First-principles data

an extra Ge atom in organosilicate glass (SiCOH) with two methyl groups to three Si, charge +2, mean over cells' lowest sites
functional: r2SCAN meta-GGA
remark: this method missed its lab check; the glass is a bond-switching model
d_min(Ge–X), X = any neighbouring atom: 2.10 Å